1. pair of neutral Sb and Re atoms in vacuum, lowest state found, referenced to the free atoms: scalar-relativistic CCSD(T) (remark: not checked against measurements; lacks spin-orbit coupling, which matters here) pair potential V(r) at r = 1.8 Å 7.852 eV, pair potential V(r) at r = 2 Å 1.327 eV, pair potential V(r) at r = 2.2 Å -1.018 eV
2. pair of neutral Na and Hf atoms in vacuum, lowest state found, referenced to the free atoms: scalar-relativistic MP2 (remark: not checked against measurements) pair potential V(r) at r = 0.25 Å 7561.7 eV, pair potential V(r) at r = 0.3 Å 4840.6 eV, pair potential V(r) at r = 0.35 Å 3201.7 eV, pair potential V(r) at r = 0.4 Å 2206.9 eV, pair potential V(r) at r = 0.45 Å 1572.1 eV, pair potential V(r) at r = 0.5 Å 1142.7 eV
3. pair of neutral K and Tc atoms in vacuum, lowest state found, referenced to the free atoms: scalar-relativistic r²SCAN (remark: not checked against measurements) pair potential V(r) at r = 0.25 Å 8685.3 eV, pair potential V(r) at r = 0.3 Å 5759.6 eV, pair potential V(r) at r = 0.35 Å 3984.3 eV, pair potential V(r) at r = 0.4 Å 2759.5 eV, pair potential V(r) at r = 0.45 Å 1976.6 eV, pair potential V(r) at r = 0.5 Å 1457.9 eV
4. free pair of neutral helium atoms, lowest state found, referenced to the free atoms: scalar-relativistic ωB97M-V (remark: the same calculation in r2SCAN missed its lab check on noble gases' repulsion below 80 eV) pair potential V(r) at r = 0.05 Å 923.1 eV, pair potential V(r) at r = 0.07 Å 602.6 eV, pair potential V(r) at r = 0.1 Å 369.9 eV, pair potential V(r) at r = 0.125 Å 266.7 eV, pair potential V(r) at r = 0.15 Å 201.6 eV, pair potential V(r) at r = 0.2 Å 127.2 eV
5. an isolated pair of neutral Rh and Re atoms, lowest electronic state found, relative to the separate atoms: scalar-relativistic r²SCAN (remark: not checked against measurements) pair potential V(r) at r = 0.9 Å 390.3 eV, pair potential V(r) at r = 1 Å 232.5 eV
6. pair of neutral Fe and Mo atoms in vacuum, lowest state found, referenced to the free atoms: scalar-relativistic r²SCAN (remark: not checked against measurements) pair potential V(r) at r = 0.25 Å 11076.4 eV, pair potential V(r) at r = 0.3 Å 7195.6 eV, pair potential V(r) at r = 0.35 Å 4802.6 eV, pair potential V(r) at r = 0.4 Å 3346.8 eV, pair potential V(r) at r = 0.45 Å 2392.5 eV, pair potential V(r) at r = 0.5 Å 1748.1 eV
7. pair of neutral Zr and Re atoms in vacuum, lowest state found, referenced to the free atoms: scalar-relativistic r²SCAN (remark: not checked against measurements) pair potential V(r) at r = 0.8 Å 612.7 eV, pair potential V(r) at r = 0.9 Å 365.4 eV, pair potential V(r) at r = 1 Å 218.8 eV
8. pair of neutral Cd and Au atoms in vacuum, lowest state found, referenced to the free atoms: scalar-relativistic Hartree-Fock (remark: not checked against measurements) pair potential V(r) at r = 1.5 Å 39.26 eV, pair potential V(r) at r = 1.6 Å 25.53 eV, pair potential V(r) at r = 1.8 Å 10.44 eV, pair potential V(r) at r = 2 Å 3.893 eV, pair potential V(r) at r = 2.2 Å 1.131 eV, pair potential V(r) at r = 2.4 Å 0.050 eV
9. pair of neutral Cd and Lu atoms in vacuum, lowest state found, referenced to the free atoms: scalar-relativistic LDA (remark: not checked against measurements) pair potential V(r) at r = 1.5 Å 29.39 eV, pair potential V(r) at r = 1.6 Å 19.83 eV, pair potential V(r) at r = 1.8 Å 9.213 eV, pair potential V(r) at r = 2 Å 4.153 eV, pair potential V(r) at r = 2.2 Å 1.572 eV, pair potential V(r) at r = 2.4 Å 0.269 eV
10. pair of neutral Sr and In atoms in vacuum, lowest state found, referenced to the free atoms: scalar-relativistic PBE0 (remark: not checked against measurements) pair potential V(r) at r = 0.7 Å 940.2 eV, pair potential V(r) at r = 0.8 Å 568.1 eV, pair potential V(r) at r = 0.9 Å 348.8 eV, pair potential V(r) at r = 1 Å 222.2 eV, pair potential V(r) at r = 1.1 Å 146.7 eV, pair potential V(r) at r = 1.2 Å 99.45 eV
11. pair of neutral Be and Ru atoms in vacuum, lowest state found, referenced to the free atoms: scalar-relativistic CCSD(T) (remark: not checked against measurements) pair potential V(r) at r = 0.9 Å 46.78 eV, pair potential V(r) at r = 1 Å 28.28 eV, pair potential V(r) at r = 1.1 Å 17.36 eV, pair potential V(r) at r = 1.2 Å 10.43 eV, pair potential V(r) at r = 1.3 Å 5.780 eV, pair potential V(r) at r = 1.4 Å 2.630 eV
12. pair of neutral Mg and Ca atoms in vacuum, lowest state found, referenced to the free atoms: scalar-relativistic r²SCAN (remark: not checked against measurements) pair potential V(r) at r = 2.6 Å 0.884 eV, pair potential V(r) at r = 2.8 Å 0.566 eV, pair potential V(r) at r = 3 Å 0.207 eV, pair potential V(r) at r = 3.25 Å -0.042 eV, pair potential V(r) at r = 3.5 Å -0.152 eV
13. pair of neutral Ge and Ag atoms in vacuum, lowest state found, referenced to the free atoms: scalar-relativistic PBE0 (remark: not checked against measurements) pair potential V(r) at r = 0.7 Å 696.2 eV, pair potential V(r) at r = 0.8 Å 428.9 eV, pair potential V(r) at r = 0.9 Å 270.6 eV, pair potential V(r) at r = 1 Å 169.9 eV, pair potential V(r) at r = 1.1 Å 105.0 eV, pair potential V(r) at r = 1.2 Å 65.05 eV
14. free pair of neutral nickel atoms, lowest state found, referenced to the free atoms: scalar-relativistic MP2 (remark: not checked against measurements; less sure, as one determinant describes the pair poorly; far from CCSD(T), as second order isn't enough) pair potential V(r) at r = 1.6 Å -0.861 eV
15. pair of neutral O and Cs atoms in vacuum, lowest state found, referenced to the free atoms: scalar-relativistic PBE0 (remark: not checked against measurements) pair potential V(r) at r = 1.1 Å 41.41 eV, pair potential V(r) at r = 1.2 Å 23.61 eV, pair potential V(r) at r = 1.3 Å 12.91 eV, pair potential V(r) at r = 1.4 Å 6.543 eV, pair potential V(r) at r = 1.5 Å 2.754 eV, pair potential V(r) at r = 1.6 Å 0.475 eV
16. pair of neutral Br and Cd atoms in vacuum, lowest state found, referenced to the free atoms: scalar-relativistic LDA (remark: not checked against measurements) pair potential V(r) at r = 0.3 Å 10090.6 eV, pair potential V(r) at r = 0.35 Å 6819.3 eV, pair potential V(r) at r = 0.4 Å 4834.8 eV, pair potential V(r) at r = 0.45 Å 3410.1 eV, pair potential V(r) at r = 0.5 Å 2444.2 eV, pair potential V(r) at r = 0.6 Å 1365.4 eV
17. pair of neutral Al and Fe atoms in vacuum, lowest state found, referenced to the free atoms: scalar-relativistic LDA (remark: not checked against measurements) pair potential V(r) at r = 1.6 Å 1.253 eV, pair potential V(r) at r = 1.8 Å -1.269 eV, pair potential V(r) at r = 2 Å -2.293 eV, pair potential V(r) at r = 2.2 Å -2.688 eV
18. an isolated pair of neutral Mn and Sn atoms, lowest electronic state found, relative to the separate atoms: scalar-relativistic ωB97M-V (remark: not checked against measurements) pair potential V(r) at r = 0.7 Å 611.7 eV, pair potential V(r) at r = 0.8 Å 375.6 eV, pair potential V(r) at r = 0.9 Å 243.2 eV, pair potential V(r) at r = 1 Å 160.4 eV, pair potential V(r) at r = 1.1 Å 106.1 eV, pair potential V(r) at r = 1.2 Å 70.24 eV
19. pair of neutral Li and As atoms in vacuum, lowest state found, referenced to the free atoms: scalar-relativistic PBE0 (remark: not checked against measurements) pair potential V(r) at r = 0.35 Å 573.7 eV, pair potential V(r) at r = 0.4 Å 419.1 eV, pair potential V(r) at r = 0.45 Å 313.7 eV, pair potential V(r) at r = 0.5 Å 237.1 eV, pair potential V(r) at r = 0.6 Å 136.8 eV, pair potential V(r) at r = 0.7 Å 81.00 eV
20. pair of neutral N and Ga atoms in vacuum, lowest state found, referenced to the free atoms: scalar-relativistic PBE0 (remark: not checked against measurements) pair potential V(r) at r = 0.9 Å 49.30 eV, pair potential V(r) at r = 1 Å 29.40 eV, pair potential V(r) at r = 1.1 Å 16.82 eV, pair potential V(r) at r = 1.2 Å 8.968 eV, pair potential V(r) at r = 1.3 Å 4.211 eV, pair potential V(r) at r = 1.4 Å 1.464 eV
21. pair of neutral V and Y atoms in vacuum, lowest state found, referenced to the free atoms: scalar-relativistic r²SCAN (remark: not checked against measurements; r2SCAN's free V atom has a configuration that isn't the lowest in CCSD(T)) pair potential V(r) at r = 1.5 Å 9.270 eV, pair potential V(r) at r = 1.6 Å 4.883 eV, pair potential V(r) at r = 1.8 Å 0.785 eV, pair potential V(r) at r = 2 Å -0.697 eV, pair potential V(r) at r = 2.2 Å -1.210 eV
22. an isolated pair of neutral Ru and La atoms, lowest electronic state found, relative to the separate atoms: scalar-relativistic MP2 (remark: not checked against measurements) pair potential V(r) at r = 0.6 Å 1887.8 eV, pair potential V(r) at r = 0.7 Å 1085.8 eV, pair potential V(r) at r = 0.8 Å 661.0 eV, pair potential V(r) at r = 0.9 Å 413.7 eV, pair potential V(r) at r = 1 Å 253.6 eV, pair potential V(r) at r = 1.1 Å 153.8 eV
23. an isolated pair of neutral Te and Ta atoms, lowest electronic state found, relative to the separate atoms: scalar-relativistic PBE0 (remark: not checked against measurements; lacks spin-orbit coupling, which matters here) pair potential V(r) at r = 1.1 Å 191.6 eV, pair potential V(r) at r = 1.2 Å 126.7 eV, pair potential V(r) at r = 1.3 Å 83.97 eV, pair potential V(r) at r = 1.4 Å 56.12 eV, pair potential V(r) at r = 1.5 Å 36.56 eV, pair potential V(r) at r = 1.6 Å 23.21 eV
24. pair of neutral Cl and La atoms in vacuum, lowest state found, referenced to the free atoms: scalar-relativistic LDA (remark: not checked against measurements) pair potential V(r) at r = 0.6 Å 933.5 eV, pair potential V(r) at r = 0.7 Å 559.9 eV, pair potential V(r) at r = 0.8 Å 361.4 eV, pair potential V(r) at r = 0.9 Å 240.5 eV, pair potential V(r) at r = 1 Å 163.1 eV, pair potential V(r) at r = 1.1 Å 110.1 eV